Within r2SCAN+rVV10, the band of the wag of GeH2 bonded to two Si (mixed with the twist of GeH2 bonded to two Si; one mode per cell) at the reacting site before the step H* + H* → H2(g) (with both atoms from the first of two neighbouring top atoms that aren't dimerised (SiH-H and GeH-H); each site atom also has an outer H) on H-covered Si(001)-2×1 (2.4 nm² cell) is found to have a proportion of the band due to the named motion of 76 %.
The band of the bend of OH bonded to Si (mixed with the Si-O stretch of OH bonded to Si; 3 modes per cell) at the reacting site after the step O-H* + HfBr4 → O-HfBr3* + HBr on α-cristobalite SiO2(101) with 4.9 single silanols per nm² (1.6 nm² cell) was studied in r2SCAN+rVV10 (remark: the product may have lower forms; less sure, as it couples to atoms that were held), where its proportion of the band due to the named motion equals 70 %.